Calculated properties

According to r2SCAN, K3TcO5 (P3121, No. 152) has a mean electron mass of 4.60 electron masses.
According to r2SCAN, BaCu(SeO3)2 (C2/c, No. 15) has a mean electron mass of 28.00 electron masses.
At the r2SCAN level, AgSc(SeO4)2 (C2/m, No. 12) shows a mean electron mass of 0.59 electron masses.
At the r2SCAN level, LaMg2MnH8 (P-3m1, No. 164) shows a mean electron mass of 0.70 electron masses.
According to r2SCAN, Tm2H4Se (R-3m, No. 166) has a mean electron mass of 0.56 electron masses.
At the r2SCAN+rVV10 level, C8H13NO6 (P21) shows a mean electron mass of 25.00 electron masses.
At the r2SCAN+rVV10 level, ZrBr2Cl2 (P2/c) shows a mean electron mass of 4.20 electron masses.
At the r2SCAN+rVV10 level, LiEuPSe4 (Ama2, No. 40) shows a mean electron mass of 0.90 electron masses.
At the r2SCAN+rVV10 level, RbInThCl6 (P-31c, No. 163) shows a mean electron mass of 1.60 electron masses.
At the r2SCAN+rVV10 level, monoclinic Pb3(PO4)2 (C2/c, No. 15) shows a mean electron mass of 0.89 electron masses.
At the r2SCAN+rVV10 level, Tl2CaCdCl6 (P4mm, No. 99) shows a mean electron mass of 0.53 electron masses.
At the r2SCAN level, RbRh(SeO4)2 (R-3, No. 148) shows a mean electron mass of 4.60 electron masses.
According to r2SCAN, CaLa4Cu6S10 (P-1, No. 2) has a mean electron mass of 1.50 electron masses.
According to r2SCAN+rVV10, Bi2PoSe2 (R3m) has a mean electron mass of 0.18 electron masses.
According to r2SCAN+U, Na2U2O5F2 (I4/mmm, No. 139) has a mean electron mass of 9.10 electron masses.
At the r2SCAN level, Sr6ZnRu2O12 (C2/m, No. 12) shows a mean electron mass of 13.00 electron masses.